Calculated properties

Crystal  Space group  Case  Theory  Remark  Result
water attack on SiF3-H with Si–H bond rupture in aqueous media  -  3 further explicit waters, in pure water, an alternative to the lowest path found, associative path  LC-ωPBE-D3(BJ)/SMD//B3LYP-D4  this method missed its lab check; rough, as a constrained structure stands in for a saddle  Gibbs energy barrier at 25 °C (largest rise from the reactants or any minimum reached first) 65.2 kJ/mol
fluorinated m-ZrO2(-111) with 18.0 F/nm²  -  reaction Zr* + 4 F* + 4 Sn(acac)2(g) → Zr vacancy + Zr(acac)4(g) + 4 SnF(acac)(g) at a top Zr atom (originally bonded to already come out onto the surface, 6.4 Å from its site, and has 6 F), in a rebuilt form of the surface, 1.33 nm² cell  r²SCAN+rVV10  this method missed its lab check on which materials etch; the surface has many rebuilt forms, and lower ones may exist; the surface is metastable, as it has a lower form  overall reaction energy per atom removed 1.69 eV
NbCl5 on a (2×2)-O overlayer at fcc hollows on Ir(111), θ_O = 1/4 ML  -  coverage 0.98 per nm², intact  r²SCAN+rVV10  partly dissociated, with a bond stretched by over 18%; at best metastable, as a reacted form is lower in r2SCAN+rVV10; a bond of the surface opens  net Bader charge on the adsorbate 0.03 e; work function change on adsorption 0.66 eV
6R-CaSi2  -  -  PBEsol + Boltzmann transport  the same calculation in r2SCAN missed its lab check  phonon-limited resistivity at 373 K (along a) 27.2 μΩ cm; phonon-limited resistivity at 373 K (along c) 37.5 μΩ cm; phonon-limited resistivity at 373 K (averaged over directions) 29.9 μΩ cm
amorphous In-Ga-Zn-O (In:Ga:Zn = 1:3:6)  -  In atom (neighbours O at 2.09, 2.19, 2.21, 2.26, 2.32 and 2.34 Å; nearest metal Zn at 3.00 Å; 5.55 Å from the defect) at an O vacancy (charge +1; the missing O was bonded to 1 In, 1 Ga and 1 Zn; nearest metals In at 2.1 Å, Ga at 2.2 Å, Zn at 2.4 Å, Zn at 3.2 Å and Ga at 3.2 Å)  HSE06 on r²SCAN geometries  a learned potential made the glass; it may ionize in a larger cell; this form is never the stable one in HSE06  net s spin on the atom (in its PAW sphere) 0.007 electrons; net p spin on the atom (in its PAW sphere) 0.004 electrons; net d spin on the atom (in its PAW sphere) 0.001 electrons
isolated neutral Cd–In atom pair  -  lowest electronic state found, relative to the separate atoms  scalar-relativistic MP2  not checked against measurements; less sure, as one determinant describes the pair poorly  interaction energy (1.1 Å apart) 179.6 eV
c-BN  -  point defect Ni_i, neutral, 1e20 defects/cm³, 300 K, relaxation-time approximation  HSE06 (partly with r²SCAN force constants) + T-matrix and Boltzmann transport  the same calculation in r2SCAN missed its lab check  phonon frequency (below which 50% of the heat is carried) 11 THz; phonon mean free path (below which 50% of the heat is carried) 62 nm
electron-induced dipolar dissociation (DD) of an isolated SiS molecule into Si⁺ and S⁻  -  -  B2GP-PLYP-D3(BJ)//ωB97X-D3(BJ)  not checked against measurements  thermochemical threshold energy at 0 K 12.18 eV
(100)-oriented Si0.5Ge0.5 with a 2×1 surface whose dimer atoms each carry one H  -  etch step (*Si)GeH3 + *Si-H → *Si + *Si + GeH4(g) (GeH4 leaving, with a neighbour's H; once the site has reacted with 2 H2), at the Ge that starts bonded to H at 1.53, H at 1.53, H at 1.54 and Si at 2.39 Å, whose 2.39 Å bond breaks, 1.22 nm² cell  RPBE//r²SCAN+rVV10  r2SCAN+rVV10 missed its lab check on desorption; may include the relief of strain in an etched pit; one random arrangement of the alloy  reaction energy (to the separated products) 0.96 eV; desorption energy of the gaseous product -0.17 eV
zinc-blende GaP  #216  point defect Va_Ga, charge 0, spin 3/2, about Td symmetry, nucleus: Ga with 4 P at 2.36 Å, 7.16 Å from the atom with the most spin, mean of 4 alike  PBEsol on HSE06 geometries  the isotropic part lacks core polarization  isotropic ⁶⁹Ga hyperfine coupling a -1.07 MHz; axial ⁶⁹Ga hyperfine coupling b (A∥ = a + 2b) 0.04 MHz
gaseous BHCl⁻  -  singlet, anion of: chlorohydridoboron  ωB97X-D3(BJ)  -  Hirshfeld charge on the B atom -0.49 e; Hirshfeld charge on the H atom -0.16 e; Hirshfeld charge on the Cl atom -0.36 e
clean, 2×1-reconstructed (001) face of silicon  -  band of the scissor of SiH2 bonded to C and Ge (one mode per cell) at the reacting site after the step SiH3CH3(g) → SiH2CH3* + H* (at the two atoms of one dimer (bare Si and bare Ge)), 2.4 nm² cell  GGA-PBEsol  the product may have lower forms  harmonic wavenumber 888 cm-1